When Cu3Ga3Te4Se2 [C2, #5] is calculated with r²SCAN+rVV10, the crystallographic density D_x is 5.90 g/cm^3, the energy relative to competing phases is 17 meV atom⁻¹ and the cohesive energy is 3.46 eV atom⁻¹.

Experimentally, Mg3Bi2 (P-3m1) has a density of 5.945 g/cm³ (298 K). When alpha-magnesium bismuthide [P-3m1, #164] is calculated with r2SCAN, the crystallographic density D_x is 5.84 g/cm^3, the energy relative to competing phases is 7 meV atom⁻¹ and the cohesive energy is 2.26 eV atom⁻¹.

When skutterudite BaRu4Sb12 is calculated with r2SCAN, the crystallographic density D_x is 8.04 g/cm^3, the energy relative to competing phases is -25 meV atom⁻¹, the cohesive energy is 3.77 eV atom⁻¹ and the electronic DOS g(E_F) is 0.38 per eV per atom.

When Nd3Ta2N6 [I4/mmm, #139] (no spin) is calculated with r2SCAN, the crystallographic density D_x is 9.05 g/cm^3 and the electronic DOS g(E_F) is 0.125 per eV per atom.

We ran revTPSS on LaMg4Cu [P-62m] and found that its crystallographic density D_x is 3.62 g/cm^3 and its electronic DOS g(E_F) is 0.71 per eV per atom.

In experiments on MgWO4 (P2/c), the density is 6.89 g/cm³. We ran r2SCAN on wolframite-type magnesium tungstate [P2/c, #13] and found that its crystallographic density D_x is 6.89 g/cm^3, its energy relative to competing phases is -99 meV atom⁻¹ and its cohesive energy is 6.16 eV atom⁻¹.

When CsV3O6(SeO3)2 [P6_3, #173] is calculated with r²SCAN+U, the crystallographic density D_x is 4.09 g/cm^3 and the energy relative to competing phases is -25 meV atom⁻¹.

We ran r2SCAN on TmMgGa [P-62m] and found that its crystallographic density D_x is 6.76 g/cm^3, its energy relative to competing phases is -41 meV atom⁻¹ and its electronic DOS g(E_F) is 0.11 per eV per atom.

As measured, GdVO4 (I41/amd) has a density of 5.47 g/cm³ (single crystal). When zircon-type gadolinium vanadate is calculated with r²SCAN+U, the crystallographic density D_x is 5.48 g/cm^3 and the energy relative to competing phases is -204 meV atom⁻¹.

Measurements on S3O9 (Pna21) find a density of 2.29 g/cm³ (γ). Measurements on SO3 (phase not stated) find a cohesive energy of 1480.8 kJ/mol, or 3.8369 eV per atom (enthalpy of atomisation at 298.15 K). We ran r²SCAN+rVV10 on gamma-sulfur trioxide trimer and found that its crystallographic density D_x is 2.46 g/cm^3, its energy relative to competing phases is 9 meV atom⁻¹ and its cohesive energy is 4.06 eV atom⁻¹.

When GeSbTe3 [R3m, #160] is calculated with vdW-DF-cx, the crystallographic density D_x is 6.59 g/cm^3, the energy relative to competing phases is 23 meV atom⁻¹ and the electronic DOS g(E_F) is 0.57 per eV per atom.

We ran r2SCAN on Sc2CoCuSn2 [P3m1, #156] and found that its crystallographic density D_x is 6.60 g/cm^3, its energy relative to competing phases is 41 meV atom⁻¹, its cohesive energy is 4.37 eV atom⁻¹ and its electronic DOS g(E_F) is 0.46 per eV per atom.